First-principles data

At the RPBE-D3//r²SCAN+rVV10 level, SiH3(NMe2) adsorbed on fluorinated rutile TiO2(110), with 5.2 terminal F and 5.2 bridging F per nm² (molecularly adsorbed at 0.87 per nm²) (remark: not checked against measurements; the gap nearly closes, so it's sensitive to the cell and method; depends on the slab's thickness; the surface is metastable, as it has a lower form; at best metastable, as a reacted form is lower in r2SCAN+rVV10) shows an adsorbate binding energy Eb (more negative = stronger binding) of -0.75 eV.
At the RPBE//rev-vdW-DF2 level, the AlBr* → Al* + Br* step on the (111) surface of Al3Sc with mixed Al/Sc termination shows a transition-state energy relative to the adsorbed reactant of 0.42 eV and an apparent activation barrier, referenced to the gas-phase reactant of -1.40 eV.
At the r²SCAN+rVV10 level, a surface Ru atom (bonded to H and 9 Ru, and to N of the adsorbate; level with the adsorbate-free surface's top heavy atom) beside reacted Co(CO)3(NO) (turned into C3HCoNO4 (with H from the slab, on H and Ru)) on Ru(0001) surface with a monolayer of hydrogen adsorbed at fcc hollow sites (surface coverage 0.99 nm⁻²) (remark: other products may be lower) shows a ruthenium–hydrogen bond length of 1.93 Å, a minimum bond distance r_min(Ru–Ru) of 2.59 Å, a maximum bond distance r_max(Ru–Ru) of 2.74 Å and a Ru–N(ads) bond length of 2.08 Å.
At the DFT-r2SCAN level, an O atom (bonded to 2 In, 1 Ga and 1 Zn; 3.10 Å from the defect) at an O vacancy (charge 0; the missing O was bonded to 1 In, 1 Ga and 1 Zn; nearest metals Ga at 1.5 Å, Zn at 1.8 Å, In at 1.8 Å, In at 3.4 Å and Zn at 3.4 Å) in non-crystalline InGaZnO4 formed by cooling at 3 kelvin per picosecond (remark: such values missed their lab check; a learned potential made the glass) shows a NQCC C_Q for ¹⁷O of -2.78 MHz and an electric-field-gradient (EFG) asymmetry η of 0.80.
At the r²SCAN+rVV10 level, the reaction O-SiMe3* + Sn(NMe2)4 → O-Sn(NMe2)3* + SiMe3(NMe2) (inhibitor's displacement; following O-H* + SiMe3(NMe2) → O-SiMe3* + HNMe2; the grafted Si is bonded to one O of the surface) on hydroxylated α-cristobalite SiO2(101) with 4.9 single silanols per nm² (1.63 nm² surface cell) (remark: not checked against measurements; a lower path may exist) shows an activation energy from the adsorbed state of 2.23 eV, a relative energy of the transition state (zero = separated reactants) of 0.91 eV and a reverse activation energy from the adsorbed products of 1.18 eV.
According to r²SCAN+rVV10, a single Ir adatom on W(110), with half a layer of O in threefold hollows (2×1) (including any reaction with the surface) (remark: this method missed its lab check; it reacts with the surface, and a lower structure may well be missing) has a binding energy relative to the free atom (positive = bound) of 6.21 eV.
At the optB88-vdW//rev-vdW-DF2 level, the reaction RhO(MeCp)* → Rh(MeCp)* + O* on Rh(111) (remark: the same calculation in rev-vdW-DF2 missed its lab check) shows a transition-state energy relative to the adsorbed reactant of 0.16 eV.
According to HSE06 on r²SCAN+rVV10 geometries, wurtzite GaN with Ca on 8.33% of the cation sites and Hf on 8.33% of the cation sites ((0001) film at 0% biaxial strain, one quasi-random Ga40Ca4Hf4N48 cell) (remark: this method missed its lab check) has a computed band gap (counting any defect levels) of 2.94 eV.
According to r²SCAN+rVV10//rev-vdW-DF2, CO on Si-terminated hexagonal MoSi2(10-11) (remark: the same calculation in rev-vdW-DF2 missed its lab check on binding energies) has a Gibbs adsorption energy within the harmonic approximation at 200 °C and 10 Pa of -0.28 eV, a Gibbs adsorption energy within the harmonic approximation at 300 °C and 10 Pa of -0.05 eV and a Gibbs adsorption energy within the harmonic approximation at 400 °C and 10 Pa of 0.18 eV.
At the PBEsol on HSE06 geometries level, a complex of an Al substitutional on Ga and a Ga vacancy (Al_{Ga}–V_{Ga}) in β-Ga2O3 (charge -1, spin 1, on the Ga site with 4 O at a mean 1.84 Å and the Ga site with 4 O at a mean 1.84 Å, about C2h symmetry, nucleus: Ga with 4 O at 1.82 to 1.88 Å, 3.23 Å from the atom with the most spin, mean of 4 alike) shows a ⁶⁹Ga quadrupolar coupling constant CQ of 15.0 MHz and a Voronoi atomic spin population ρ of -0.001 electrons.
At the harmonic transition-state theory on optB88-vdW//rev-vdW-DF2 level, the decomposition of CH2OH* into CHOH* and H* over Ni/Si-terminated NiSi(010) (lattice constants ordered b < a < c) (remark: the same calculation in rev-vdW-DF2 missed its lab check on barriers) shows a log10 of the forward rate constant in s⁻¹ at 200 °C of 1.7, a log10 of the forward rate constant in s⁻¹ at 300 °C of 3.8, a log10 of the forward rate constant in s⁻¹ at 400 °C of 5.3 and a log10 of the reverse rate constant in s⁻¹ at 300 °C, per site at unit coverages of 5.0.
According to PBE0-D3(BJ)//ωB97X-D3(BJ), the gas-phase dissociative electron attachment e⁻ + Sn(nBu)Cl3 → Sn(nBu)Cl2 + Cl⁻ (remark: not checked against measurements) has a thermochemical onset at 0 K of 0.20 eV.